DFT results

| Formula | Space group | Functional | Formation energy per atom [eV atom⁻¹] |
|---|---|---|---|
| SrAl$_{2}$Ge$_{2}$ | P$\bar{3}$m1 | DFT (r2SCAN) | -0.49 |
| CaMg$_{2}$Cu$_{2}$ | I4/mmm | DFT (r2SCAN) | -0.06 |
| ScTaN2 | R3m | DFT (r2SCAN) | -1.76 |
| TlSn$_{2}$Cl$_{5}$ | I4/mcm | r2SCAN+rVV10 | -1.24 |